First-principles data

With r2SCAN, we obtain for a Zn atom (bonded to 4 O; 3.34 Å from the defect) at an O vacancy holding one H (charge -1; as H on metal; the missing O was bonded to 1 In, 2 Ga and 1 Zn; nearest metals Ga at 1.3 Å, In at 1.7 Å, Zn at 2.7 Å, Ga at 3.1 Å and Zn at 3.3 Å) in a-InGaZnO (In:Ga:Zn = 2:1:3) (remark: not checked against measurements; a learned potential made the glass; metals trap two of the electrons, and in HSE06 such forms are almost never as stable as charge +1; without the cell's charged background, about 0.2 eV higher per unit of positive charge; with the core hole its sign may differ) a Zn 1s BE shift (initial state only) vs. mean Zn BE of the defect-free film of -0.28 eV and an initial-state zinc 1s core-electron binding energy minus that of the same atom without the defect of -0.15 eV.
With transition-state theory on rev-vdW-DF2//r²SCAN+rVV10, we obtain for the etch step (*Si)GeI3 → *SiI + GeI2(g) (GeI2 leaving) on Si(111), with one H on each top Si atom (1.15 nm² cell) (remark: r2SCAN+rVV10 missed its lab check on barriers) a common logarithm of the barrier-crossing rate coefficient in s⁻¹ at 25 °C of -0.6, a common logarithm of the barrier-crossing rate coefficient in s⁻¹ at 250 °C of 5.1 and a common logarithm of the barrier-crossing rate coefficient in s⁻¹ at 600 °C of 8.2.
With r2SCAN, we obtain for W (Im-3m) (under (110)[1-11] shear, all other stress components relaxed) a relative volume change at 21% shear strain of 1.7 %.
Calculations on HI(a) + F(a) → HF(a) + I(a) on Mo(110) with rev-vdW-DF2 (remark: not checked against measurements) yield a reaction energy with each species adsorbed separately of -0.76 eV.
With CCSD(T) with measured sublimation enthalpies and rev-vdW-DF2's formation energy of the solid, we obtain for the reaction 2 RuCl4(g) + 14 SiH2I2(g) → Ru2Si3(s) + 7 SiI4(g) + 4 SiCl2(g) + 14 H2(g) a Δ$_{r}$H(298 K) of -9.63 eV.
With HSE06 at r²SCAN's lattice, we obtain for the F-N pair (FC–NC) in 4H-SiC (4H polytype, 0 charge state, C1 symmetry) a smallest bond length r(F–Si) at the defect centre of 1.634 Å and a ⟨d(N–Si)⟩ over 3 Si neighbors of the defect N of 1.769 Å.
Calculations on one H2 molecule in amorphous InGaZnO4 (at one cell's lowest site, centred 2.01 Å from the nearest atom of the undisturbed glass, closest contact H to Zn 2.00 Å) with r²SCAN+rVV10 (remark: not checked against measurements; a learned potential made the glass; for the intact gas, which may also react with the glass) yield a dissolution energy (referenced to the free gas, negative if favorable) of 0.01 eV and a ZPE correction to the solution energy of 0.13 eV.
With r²SCAN+rVV10, we obtain for the reaction O-H* + P(NMe2)3 → O-P(NMe2)2* + HNMe2 (first ligand exchange) on α-cristobalite SiO2(101) with 4.9 single silanols per nm² (1.63 nm² cell) (remark: not checked against measurements) an energy of adsorption before reaction, with negative values for bound states of -0.99 eV, an E$_{rxn}$ (separated products vs. separated reactants) of -0.92 eV, an energy change from the separated reactants to the separated products, at the energetically preferred site found of -1.02 eV, a product-complex energy relative to the separated reactants (products adsorbed, not yet desorbed) of -1.10 eV and a desorption energy of the gaseous product of 0.17 eV.
With HSE06 on r²SCAN geometries, we obtain for an O atom (bonded to 2 In and 1 Ga; 2.89 Å from the defect) at interstitial H (charge -1; as a hydroxyl; nearest metals In at 2.4 Å, In at 2.5 Å, In at 2.6 Å, Ga at 2.9 Å and In at 2.9 Å) in amorphous indium gallium oxide with an atomic In:Ga ratio of 3:1 (remark: such values missed their lab check; a learned potential made the glass; it may ionize in a larger cell; metals trap two of the electrons, and in HSE06 such forms are almost never as stable as charge +1) a ¹⁷O QCC (C_Q) of 5.60 MHz.
With r²SCAN+rVV10 with PBEsol's Born charges and ε∞, we obtain for Mg-substituted CaTiO$_{3}$ perovskite (1 Mg replacing Ti, 1 O vacancy, 8-f.u. cell) (lowest-energy configuration found, zero stress, space group P1, pseudocubic axes a ≤ b ≤ c, single-domain response at 0 K and constant strain) (remark: this method missed its lab check; the cell is polar, so this may be a frozen ferroelectric's response; r2SCAN+rVV10 overestimates undoped CaTiO3's permittivity) a minimum principal static relative permittivity of 104, an intermediate principal static dielectric constant of 115 and a maximum static dielectric eigenvalue ε$_{max}$ of 145.
Calculations on gaseous RuF3(NH2) (name: amidotrifluororuthenium) with PBE0-D3(BJ)//ωB97X-D3(BJ) (remark: not checked against measurements) yield a negative-ion vertical detachment energy of 3.43 eV.
Calculations on a free-standing Hf$_{0.5}$Zr$_{0.5}$O$_{2}$ slab (parent phase: polar orthorhombic Pca21, orientation: (111), cation layers: 5) ([001] polar axis, alternating Hf/Zr cation planes, F⁻ adsorption on the positive face and F-for-O substitution on the negative face, 3 of each per 91 Å² (1×2) cell) with r²SCAN+rVV10 (remark: not checked against measurements) yield a mean cation–anion bond length in cation layer 1 (numbered from the positively polarized face) of 2.117 Å, a mean cation–anion bond length in cation layer 2 (numbered from the positively polarized face) of 2.159 Å, a mean cation–anion bond length in cation layer 3 (numbered from the positively polarized face) of 2.141 Å, a mean cation–anion bond length in cation layer 4 (numbered from the positively polarized face) of 2.138 Å and a mean cation–anion bond length in cation layer 5 (numbered from the positively polarized face) of 2.113 Å.
With r²SCAN + SOC, we obtain for RuNbB (Pmma) (r2SCAN-optimized geometry with lattice parameters b < c < a) a specific Sharvin conductance, (001) plane of 0.278 ×10¹⁵ S/m², a specific Sharvin conductance, (100) plane of 0.342 ×10¹⁵ S/m², a specific Sharvin conductance, (010) plane of 0.737 ×10¹⁵ S/m², a specific Sharvin conductance, (110) plane of 0.719 ×10¹⁵ S/m², a specific Sharvin conductance, (101) plane of 0.313 ×10¹⁵ S/m² and a specific Sharvin conductance, (011) plane of 0.675 ×10¹⁵ S/m².
With rev-vdW-DF2, we obtain for AlHCp adsorbed on Al-terminated RuAl(100) an adsorbate net charge from Bader charge analysis of 0.16 e, a ΔΦ$_{ads}$ at an area of 1.07 nm² per adsorbate of -0.15 eV and an upper end of the adsorbate's harmonic vibrational spectrum of 3138 cm-1.
Calculations on a Ga atom (bonded to 6 O at 1.89 to 2.10 Å) in amorphous In-Ga-Zn oxide (In:Ga:Zn = 2:1:2) (defect-free, quenched sample 4) with r2SCAN (remark: such values missed their lab check; a learned potential made the glass; the sign means little, as η is near 1) yield a C_Q(⁷¹Ga) of 14.2 MHz and an EFG tensor asymmetry of 0.92.
Calculations on wurtzite Al$_{0.75}$Sc$_{0.25}$N in which Zn replaces 18.8% of the cations and 6.25% of the N sites are left vacant for charge compensation (stress-free, one Al$_{27}$Sc$_{12}$Zn$_{9}$N$_{45}$ SQS, most favourable unconstrained ferroelectric reversal path identified in a cell of 48 f.u.) with HSE06 on r²SCAN+rVV10 geometries (remark: not checked against measurements) yield a barrier height for polarization switching of 46.0 meV per formula unit.
With PBEsol + Boltzmann transport with a constant relaxation time, we obtain for InPd$_{3}$ (Pm-3m) (at the r2SCAN equilibrium geometry) (remark: the same calculation in r2SCAN missed its lab check on Hall coefficients for a constant mean free path; the mean Hall coefficient's sign depends on the scattering that is assumed) a low-field ordinary Hall constant at 295 K (positive if hole-like) of -0.492 ×10⁻¹⁰ m³/C.
With r²SCAN-D4/SMD//B3LYP-D4, we obtain for the aqueous reaction H2O2 + SiF(OH)(SiH3)2 → H2O + SiF(OH)(SiH3)(OSiH3) (undissociated molecules at 1 mol/L in pure water, no explicit solvent) (remark: checked against only a few measurements) a ΔG$_{rxn}$ at 25 °C of -536.7 kJ/mol.
With PBE0-D3(BJ) on r²SCAN+rVV10 geometries, we obtain for one triplet O2 molecule in carbon-bridged OSG (SiCOH) with bridging CH$_{2}$:O = 1:3 (model Si$_{32}$C$_{16}$O$_{48}$H$_{32}$) (bottleneck site of one cell, centred 1.67 Å from the nearest atom of the original gas-free glass, encircled by 8 Si, 2 C and 6 O ring atoms, nearest contact oxygen to hydrogen at 2.32 Å) (remark: not checked against measurements; the glass is a bond-switching model; the search can miss sites where the gas takes an electron or reacts) an activation energy of permeability (peak of the lowest-barrier path across the glass, gas-phase reference) of 0.51 eV and a bottleneck energy of the easiest diffusion path through the glass, relative to the most stable site of 0.73 eV.
With r²SCAN+rVV10, we obtain for the reaction In(C2H5)2* + F* → In vacancy + InF(C2H5)2(g) at a top In atom (originally bonded to 6 F) on (01-12) facet of InF$_{3}$ (cell area 1.17 nm²) (remark: not checked against measurements; a state may be metastable) an energy to desorb the etch product of 2.77 eV.
With transition-state theory on optB88-vdW//r²SCAN+rVV10, we obtain for the reaction Cl* + SiH3Me → H* + SiH2MeCl (SiH3Me = methylsilane) on (2×1)-reconstructed Si$_{0.5}$Ge$_{0.5}$(100) with each dimer atom capped by one Cl (1.22 nm² periodic slab, gas held at 10 Pa) (remark: r2SCAN+rVV10 missed its lab check on sticking probabilities; one random arrangement of the alloy) a log10 of the net rate per site in s⁻¹ at 150 °C, ignoring competing reactions of -10.3, a log10 of the net rate per site in s⁻¹ at 250 °C, ignoring competing reactions of -8.2, a log10 of the net rate per site in s⁻¹ at 350 °C, ignoring competing reactions of -6.7 and a log10 of the net rate per site in s⁻¹ at 450 °C, ignoring competing reactions of -5.6.
With rev-vdW-DF2, we obtain for gaseous Ni(C12H28NP2Se2)2 (C12H28NP2Se2 has SMILES CC(C)P(=[Se])(N=P([Se-])(C(C)C)C(C)C)C(C)C) (from the crystal with space group P-1, 2 formula units per primitive cell) a dipole moment of 0.21 D and a mean Ni–Se bond distance of 2.371 Å.
With transition-state theory on rev-vdW-DF2//r²SCAN+rVV10 (no better than guessing on published processes), we obtain for the initial uptake of HfCl4 after the inhibitor 1,3-dimethylimidazol-2-ylidene (100 Pa; a full layer wherever it stays) on bare W(110) vs. amorphous Si$_{3}$N$_{4}$ (4.3 nm⁻² NH$_{2}$, 4.3 nm⁻² NH) (precursor supplied at 10 Pa) (remark: this method missed its lab check on sticking probabilities; first steps on ideal surfaces, not a film's selectivity; one patch of a glass that a learned potential made; the limits are for a further step that takes 1 s or no time; the slab has a lower form; this approach missed its lab check on selectivity; uptake on Si3N4 may be too high; uptake on W(110) is rough) a lower limit of log_10[R$_{uptake}$(W(110))/R$_{uptake}$(Si$_{3}$N$_{4}$)] at 150 °C of -16.3, a lower limit of log_10[R$_{uptake}$(W(110))/R$_{uptake}$(Si$_{3}$N$_{4}$)] at 250 °C of -16.6, a lower limit of log_10[R$_{uptake}$(W(110))/R$_{uptake}$(Si$_{3}$N$_{4}$)] at 350 °C of -16.8, an upper limit of log10 of the uptake rate on W(110) over that on Si$_{3}$N$_{4}$ at 150 °C of -7.5, an upper limit of log10 of the uptake rate on W(110) over that on Si$_{3}$N$_{4}$ at 250 °C of -7.0 and an upper limit of log10 of the uptake rate on W(110) over that on Si$_{3}$N$_{4}$ at 350 °C of -6.5.
Calculations on layered hexagonal AlN co-doped with 25 cat% Mg and 12.5 cat% Ta, held flat (in-plane lattice fixed to that of wurtzite (0001) at -1% biaxial strain, one Al$_{30}$Mg$_{12}$Ta$_{6}$N$_{48}$ special quasirandom structure) with HSE06 on r²SCAN+rVV10 geometries (remark: not checked against measurements) yield an energy relative to the wurtzite film of 298.2 meV per formula unit.